r²SCAN gives orthorhombic ScPd2Sn2 in Pmmn an E_form of -0.72 eV/atom.
Experimentally, CuWO4 (P-1) has a formation enthalpy of -1.9088 eV/atom (298 K). r²SCAN predicts that triclinic CuWO4 in P-1 has an E_form of -1.79 eV/atom.